Calculated properties

Crystal  Space group  Theory  Result
PaAs  Fm-3m  r2SCAN meta-GGA  distance between the nearest protactinium and arsenic atoms 2.89 Å
BaIn2Te2S2  Cccm  r2SCAN+rVV10  distance between the nearest indium and sulfur atoms 2.48 Å; distance between the nearest indium and tellurium atoms 2.80 Å; distance between the nearest barium and sulfur atoms 3.41 Å
CdC2H3PO3·H2O  Pmn21  r2SCAN+rVV10  distance between the nearest hydrogen and oxygen atoms 0.98 Å; distance between the nearest hydrogen and carbon atoms 1.08 Å; distance between the nearest phosphorus and oxygen atoms 1.51 Å; distance between the nearest cadmium and oxygen atoms 2.20 Å
CaLaAl3O7  P21  r2SCAN meta-GGA  distance between the nearest aluminum and oxygen atoms 1.73 Å; distance between the nearest calcium and oxygen atoms 2.38 Å; distance between the nearest lanthanum and oxygen atoms 2.46 Å
Fe4O5  Cmcm  r2SCAN+U  distance between the nearest iron and oxygen atoms 2.01 Å
BiGa2Se4  P4/nnc  r2SCAN+rVV10  distance between the nearest gallium and selenium atoms 2.42 Å; distance between the nearest bismuth and selenium atoms 2.96 Å
NaSm3SiS7  P63  r2SCAN meta-GGA  distance between the nearest silicon and sulfur atoms 2.10 Å; distance between the nearest sodium and sulfur atoms 2.71 Å; distance between the nearest samarium and sulfur atoms 2.84 Å
K4I2O9  P63/mmc  r2SCAN meta-GGA  distance between the nearest iodine and oxygen atoms 1.80 Å; distance between the nearest potassium and oxygen atoms 2.57 Å
KAl(BH4)4  Fddd  r2SCAN meta-GGA  distance between the nearest boron and hydrogen atoms 1.20 Å; distance between the nearest aluminum and hydrogen atoms 1.84 Å; distance between the nearest potassium and hydrogen atoms 2.69 Å
B2 PbS  -  r2SCAN meta-GGA  distance between the nearest lead and sulfur atoms 3.15 Å
CrVO3  R3c  r2SCAN+U  distance between the nearest chromium and oxygen atoms 1.97 Å; distance between the nearest vanadium and oxygen atoms 1.98 Å
RbHo2Cu3S5  Cmcm  r2SCAN meta-GGA  distance between the nearest copper and sulfur atoms 2.28 Å; distance between the nearest holmium and sulfur atoms 2.65 Å; distance between the nearest rubidium and sulfur atoms 3.30 Å
CrP2O8  C2/c  r2SCAN meta-GGA  first-neighbor distance r(O–O) 1.47 Å; distance between the nearest phosphorus and oxygen atoms 1.50 Å; distance between the nearest chromium and oxygen atoms 1.87 Å
Mn2TiO6  P-31m  r2SCAN+U  distance between the nearest manganese and oxygen atoms 1.89 Å; distance between the nearest titanium and oxygen atoms 1.98 Å
NiSnTeO6  P-31c  r2SCAN+U  distance between the nearest tellurium and oxygen atoms 1.93 Å; distance between the nearest nickel and oxygen atoms 2.04 Å; distance between the nearest tin and oxygen atoms 2.09 Å
Y6Al2SiS14  P3  r2SCAN meta-GGA  distance between the nearest silicon and sulfur atoms 2.12 Å; distance between the nearest aluminum and sulfur atoms 2.21 Å; distance between the nearest yttrium and sulfur atoms 2.69 Å
LiN3  C2/m  r2SCAN meta-GGA  first-neighbor distance r(N–N) 1.17 Å; distance between the nearest lithium and nitrogen atoms 2.18 Å
LiBa4CuO4(CO3)2  I-42m  r2SCAN meta-GGA  distance between the nearest carbon and oxygen atoms 1.28 Å; distance between the nearest copper and oxygen atoms 1.85 Å; distance between the nearest lithium and oxygen atoms 2.15 Å; distance between the nearest barium and oxygen atoms 2.71 Å
AgPSe  Pnma  r2SCAN meta-GGA  distance between the nearest phosphorus and selenium atoms 2.24 Å; distance between the nearest silver and phosphorus atoms 2.40 Å
Ba2CrMoO6  I4/mmm  r2SCAN+U  distance between the nearest molybdenum and oxygen atoms 1.92 Å; distance between the nearest chromium and oxygen atoms 2.02 Å; distance between the nearest barium and oxygen atoms 2.82 Å
BiInTa2O8  P-1  r2SCAN meta-GGA  distance between the nearest tantalum and oxygen atoms 1.89 Å; distance between the nearest indium and oxygen atoms 2.10 Å; distance between the nearest bismuth and oxygen atoms 2.21 Å
RbLiZn2O3  P42/mnm  r2SCAN meta-GGA  distance between the nearest lithium and oxygen atoms 1.92 Å; distance between the nearest zinc and oxygen atoms 1.94 Å; distance between the nearest rubidium and oxygen atoms 2.97 Å
BiGaO3  P4mm  r2SCAN meta-GGA  distance between the nearest gallium and oxygen atoms 1.82 Å; distance between the nearest bismuth and oxygen atoms 2.31 Å
monoclinic Fe3Se4  -  r2SCAN+rVV10  distance between the nearest iron and selenium atoms 2.44 Å